Formula & Symmetry & Case & Method & Remark & Result & observed \\
\hline
Pt & Fm-3m & (001) surface, 9.8 Å film & r2SCAN meta-GGA & - & surface formation energy 2.08 J/m^2 & Pt (Fm-3m): mean surface energy 2.28 J/m² (solid at melting point) \\
Y3ScPd8Cu4 & Immm & - & SevenNet-l3i5 (machine-learned potential) & - & compression modulus 113 GPa & - \\
tetragonal Fe2Co2Ni & I4mm, no. 107 & (100) facet, thickness t = 7.4 Å & DFT (PBEsol) & - & surface formation energy 2.81 J/m^2 & - \\
Au6Ag5Cu & Immm & - & EAM (force field) & without LO-TO splitting & maximum zone-center phonon frequency (no LO-TO splitting) 165 cm⁻¹ & - \\
trigonal RaCa2As2 & P-3m1, no. 164 & - & PET-MAD-S 1.6 (machine-learned potential) & - & cell volume per atom 34.5 Å3/atom & - \\
high-pressure clinoenstatite (MgSiO3) & C2/c, no. 15 & silver replacing silicon (Ag(Si)), on 1 of 8 sublattice sites & DD-RSH-CAM & - & theoretical gap between the highest occupied and lowest unoccupied levels 4.452 eV; net spin magnetisation per cell 1 μ_B; maximum site-projected spin moment 0.932 μ_B & - \\
monoclinic Sc7TaAg4Zn4 & C2/m, no. 12 & distant pair & BEEF-vdW & doubtful: it includes the strain energy of another functional's geometry & pair interaction energy (negative = attractive) -0.021 eV & - \\
monoclinic MgZr2 & C2/m, no. 12 & (10-11) facet, thickness t = 10.9 Å & r2SCAN meta-GGA & - & surface formation energy 1.45 J/m^2 & - \\
monoclinic In2Al3N5 & C2, no. 5 & - & r2SCAN meta-GGA & - & unit-cell edge length a 10.21 Å; unit-cell edge length b 4.626 Å; length of lattice vector c 7.245 Å & - \\
CaPtAl & - & thin (10-10)-oriented layer, film thickness ~12 Å, plane indexed on the ordered lattice, Sr replacing the outermost Ca atoms & DFT (PBEsol) & - & mean distance to the closest neighbouring atom 2.689 Å; z_max − z_min of the atomic positions 11.35 Å; distance from a substituted site to the nearest host atom in the film 3.035 Å & - \\
tetragonal YbAu2 & I4/mmm, no. 139 & (110) facet, thickness t = 12.9 Å & HSE06 hybrid DFT & - & work function φ 3.33 eV & - \\
Mg2Y3Au3Zn & Cm & neutral Y-on-Mg antisite, 27-atom cell, from the pure elements & r2SCAN meta-GGA & - & E_f 0.43 eV & - \\
CoPtNi2Si5 & P3m1 & (11-20) surface, 7.5 Å film & r2SCAN+rVV10 & - & theoretical energy gap 0.00 eV & - \\
LiFeO3 & Pnna & (100) surface, 7.1 Å film & HSE06 hybrid DFT & not the ground state & net spin moment 0.60 Bohr magnetons per atom & - \\
monoclinic Zn3Mo2O9 & P2_1/m, no. 11 & titanium replacing zinc (Ti(Zn)) (site 2 of 3), on 1 of 6 sublattice sites & DFT (PBEsol) & - & net spin magnetisation per cell 2 μ_B; maximum site-projected spin moment 0.573 μ_B & - \\
monoclinic IrBi2 & C2/m, no. 12 & (110) facet, thickness t = 7.8 Å & r2SCAN meta-GGA & - & density of states within about 0.2 eV of the Fermi energy 0.545 states/eV per atom & - \\